At the r2SCAN+D4 level, Cu1 Mg3 Zn2 in Amm2 (fixed AgMg3Zn2 cell) shows a mean density of states in a window of roughly ±0.2 eV centred on EF of 0.248 states/eV per atom.

According to MS-B86bl, Hf2 Nb1 Si1 in P4/mmm has a mean density of states in a window of roughly ±0.2 eV centred on EF of 0.725 states/eV per atom and an average Fermi velocity of 3.625 10⁵ m/s.

According to PBEsol, Ca1 In1 Mg1 Sc1 in F-43m has a mean density of states in a window of roughly ±0.2 eV centred on EF of 0.666 states/eV per atom, an average Fermi velocity of 2.890 10⁵ m/s, a G_VRH of 30.68 GPa, an aggregate Young's modulus Y (VRH) of 75.76 GPa, a stiffness matrix element C11 of 67.50 GPa and a stiffness matrix element C12 of 37.57 GPa.

According to WC, FeNi4 in Immm has a mean density of states in a window of roughly ±0.2 eV centred on EF of 1.187 states/eV per atom, a spin polarization near EF of -72.60 % and a largest local spin magnetic moment μ_spin of 2.687 μ_B.